First-principles data

PBEsol gives La36 O72 Sb1 W5 (P1̄, #2) a ΔHf of -3.3 eV atom⁻¹.
r2SCAN predicts that Li1 Nb2 Se4 (P3̄m1, #164) has a ΔHf of -1.1 eV atom⁻¹.
r2SCAN+rVV10 predicts that MnGe2Te4 (R-3m) has a ΔHf of -0.2 eV atom⁻¹.
HSE06 gives Ag1 Ga1 S3 Zn1 (I4̄2d, #122) a ΔHf of -0.7 eV atom⁻¹.
r2SCAN gives Ga2 Si1 Te1 (I4̄2d, #122) a ΔHf of -0.2 eV atom⁻¹.
r2SCAN predicts that Co1 Rh2 Sn1 (I4/mmm, #139) has a ΔHf of -0.3 eV atom⁻¹.
In the lab, C1 Mg1 N2 (R-3m) shows a formation enthalpy of -61 kcal/mol, or -0.661 eV/atom (298 K). r2SCAN gives C1 Mg1 N2 (I4̄2d, #122) a ΔHf of -0.7 eV atom⁻¹.
r2SCAN+U predicts that NaV2O4 (C2/c) has a ΔHf of -2.4 eV atom⁻¹.
r2SCAN gives Mg1 O60 Ti24 Zn11 (Imm2, #44) a ΔHf of -2.8 eV atom⁻¹.
vdW-DF-cx gives As1 Bi3 Te6 (R3m, #160) a ΔHf of -0.2 eV atom⁻¹.
r2SCAN+U gives Cu16 Mg1 O24 Sr7 (Cm, #8) a ΔHf of -1.5 eV atom⁻¹.
r2SCAN gives Bi31 Cr1 O32 Se16 (Cmm2, #35) a ΔHf of -1.1 eV atom⁻¹.
r2SCAN gives Hf24 O64 Pb1 Si7 (P4̄2m, #111) a ΔHf of -3.5 eV atom⁻¹.
r2SCAN gives Ge1 Ni1 V6 (Pm3̄, #200) a ΔHf of -0.2 eV atom⁻¹.
vdW-DF3-opt2 predicts that Bi1 S2 (C2/m, #12) has a ΔHf of -0.4 eV atom⁻¹.
Experimentally, SiB6 (phase not stated) has a formation enthalpy of -122 kJ/mol. r2SCAN predicts that SiB6 (R-3m) has a ΔHf of 0.0 eV atom⁻¹.
r2SCAN+rVV10 predicts that B2 C1 S1 (P4̄m2, #115) has a ΔHf of -0.2 eV atom⁻¹.
r2SCAN gives B24 F1 Ta36 (P4/m, #83) (spin polarization neglected) a ΔHf of -0.7 eV atom⁻¹.
r2SCAN predicts that Ba8 O32 Ru1 Sr7 (P1, #1) has a ΔHf of -2.0 eV atom⁻¹.
r2SCAN+rVV10 predicts that B2 Ba2 Cl1 Ho1 O6 (P2₁/m, #11) has a ΔHf of -3.3 eV atom⁻¹.
r2SCAN+rVV10 gives CdAu2GeTe2Se2 (C2) a ΔHf of -0.2 eV atom⁻¹.
r2SCAN gives In9 Rh4 Y11 (Cmmm, #65) a ΔHf of -0.8 eV atom⁻¹.
HSE06 predicts that ZnIn2SnP4 (I-42m) has a ΔHf of -0.3 eV atom⁻¹.
r2SCANh gives O15 S1 Zn8 (R3, #146) a ΔHf of -0.9 eV atom⁻¹.